{"compound": "Y3CuO", "space_group": "Cmcm", "system": "(100) surface plane, 5.3 Å film", "method": "DFT (PBEsol)", "E_surf [J m⁻²]": 1.32}
{"compound": "CsThS2F", "space_group": "P21/m", "system": "(010) surface plane, 8.4 Å film", "method": "hybrid DFT (HSE06)", "E_surf [J m⁻²]": 0.59}